Simulation summary

r2SCAN run on monoclinic hafnium(IV) oxide (P2₁/c, monoclinic), hydrogen interstitial next to interstitial oxygen, total spin moment of 1 μB in the -2 charge state and 0 μB in the -3 charge state, with a metastable structure in the -3 charge state (remark: one charge is never the lowest (negative U); the pair isn't bound at some charges; the carrier changes its orbital on the way; one vibration describes it poorly; such barriers missed their lab check, and real ones can be far lower) finished: classical electron capture barrier at charge -2 from the configuration coordinate diagram = 1.13 eV
HISS run on interstitial H near the interface of amorphous HfO2 on amorphous In2O3, 0.9 Å into the amorphous In2O3 from interface 1, bonded to 1 O at charge +1, bonded to 2 In at charge -1, Fermi level at the VBM of amorphous In2O3, against H2 molecules (remark: one site in one model; its depth differs with its charge; not checked against measurements) finished: formation energy, charge state -1 = 4.40 eV
DLPNO-CCSD(T)/CBS//B3LYP-D4 plus ωB97M-V/SMD solvation run on aqueous-phase attack of the OH⁻ ion that cleaves the Si–N bond of Si(NH₂)₃-NH₂ (a cluster representing silicon nitride), 2 additional explicit water molecules, 1 M etchant, associative mechanism (remark: this method missed its lab check; in ωB97M-V/SMD it lies below a neighboring minimum, so is no barrier from that side) finished: Gibbs energy ΔG of transition state 2 (transfer of hydrogen) relative to the infinitely separated reactants at 25 °C = 39.3 kJ/mol
RPBE-D3//r2SCAN+rVV10 run on CO adsorbed on α-cristobalite SiO2(101) with 4.9 NH2 per nm², coverage 0.61 per nm², reacted: CH2NO (with NH2 from the surface, on Si) (remark: not checked against measurements; the surface is metastable, as it has a lower form; other products may be lower) finished: reactive adsorption energy from the gas (negative if exothermic) = -0.39 eV
r2SCAN+rVV10//rev-vdW-DF2 run on MoCl5 adsorbed on Si-terminated Mo3Si(110) precovered with 7.4 Cl per nm², 1.35 nm² cell (remark: a rough estimate, and no saddle; the path's top lies elsewhere) finished: energy barrier for the molecule to penetrate the adlayer, relative to the gas phase = 1.29 eV
r2SCAN+rVV10 run on a bilayer of HfSSe (S-Hf-Se from the bottom) on HfSe2 in AbC AcB stacking, sites lettered from the bottom, anions in capitals, strained to a common lattice (remark: not checked against measurements) finished: vertical distance between the nearest atomic planes of adjacent layers = 3.150 Å, potential step (top vacuum minus bottom vacuum) = -23.3 mV, rigid-layer shear mode frequency = 11.8 cm⁻¹, interlayer breathing frequency ωLB in the rigid-layer model = 26.7 cm⁻¹, bottom-to-top interlayer electron transfer Δn = -0.70 ×10¹² cm⁻²
rev-vdW-DF2 run on InGaZnO₄ (amorphous, surface OH: 6.9 nm⁻²), band of the antisymmetric deformation of CH3 bonded to Si (4 modes per cell) at the reacting site after the step O-H* + O-SiMe2(NMe2)* → (O)2SiMe2* + HNMe2 (earlier: SiMe2(NMe2)2 binds at O-H and loses NMe2 as HNMe2), in-plane cell area of 1.2 nm² (remark: such values missed their lab check in r2SCAN+rVV10; one small patch, and a learned potential made the glass; the product may have lower forms) finished: intensity-weighted band centre (harmonic) = 1407 cm⁻¹
HSE06 on r2SCAN geometries run on a-In–Ga–Zn–O with cation ratio In:Ga:Zn = 3:1:2, O atom (neighbours Ga at 1.90 Å (which has 4 O), Zn at 1.94 Å (4 O), Ga at 2.13 Å (5 O), Ga at 2.30 Å (4 O); 2.84 Å from the defect) at an O vacancy with one H 2.7 Å away (charge 0; as H on metal; the missing O was bonded to 1 In, 1 Ga and 2 Zn; the metals nearest to the vacant site are Ga at 1.7 Å, In at 2.0 Å, Zn at 2.8 Å, Zn at 3.0 Å and Zn at 3.0 Å) (remark: not checked against measurements; a learned potential made the glass; it may ionize in a larger cell; this form is never the stable one in HSE06) finished: isotropic component of the ¹⁷O hyperfine tensor = -33.3 MHz, smallest-magnitude principal value of the ¹⁷O hyperfine tensor = -22.4 MHz, intermediate-magnitude principal component of the oxygen-17 hyperfine interaction = -22.5 MHz, largest-magnitude principal component of the oxygen-17 hyperfine interaction = -55.1 MHz
detailed balance with unit sticking on rev-vdW-DF2 run on CH₃NCCH₂ adsorbate on Ni₂Al₃(101̄1), Al-terminated (remark: this method missed its lab check on binding energies) finished: log10(k_des/s⁻¹) at 200 °C = -14.5, log10(k_des/s⁻¹) at 300 °C = -8.7, log10(k_des/s⁻¹) at 400 °C = -4.6
HSE06 on r2SCAN geometries run on amorphous Ga-Zn oxide (Ga:Zn = 2:1), Ga atom (bonded to 5 O; 3.05 Å from the defect) at interstitial H (charge -1; as a hydroxyl; nearest metals Ga at 2.4 Å, Ga at 2.6 Å, Ga at 2.8 Å, Ga at 2.9 Å and Ga at 3.1 Å) (remark: such values missed their lab check; a learned potential made the glass; metals trap two of the electrons) finished: ⁷¹Ga quadrupole coupling constant (C_Q) = 18.9 MHz
harmonic transition-state theory on optB88-vdW//rev-vdW-DF2 run on CCHCHCHC* dissociation into CHCHCHC* and C* on Pt(111) (remark: the same calculation in rev-vdW-DF2 missed its lab check on barriers; the barrier may be too low, as DFT didn't follow the whole path) finished: log10 k_fwd (s⁻¹) at 200 °C = -5.9, log10 k_fwd (s⁻¹) at 300 °C = -2.7, log10 k_fwd (s⁻¹) at 400 °C = -0.4, 300 °C reverse rate constant per site at unit coverages, log10(k/s⁻¹) = 3.6
r2SCAN on HSE06 geometries run on wurtzite gallium mononitride, platinum interstitial, charge +1, spin 1/2, about C1 symmetry, nucleus: N with 3 Ga at 1.90 to 2.10 Å and 1 Pt at 1.95 Å, 1.95 Å from the atom with the most spin (remark: in a test radical the isotropic part was over 25% off the all-electron value) finished: a_iso(¹⁴N) = 21.6 MHz, dipolar hyperfine coupling T of ¹⁴N (A∥ = A_iso + 2T) = 15.8 MHz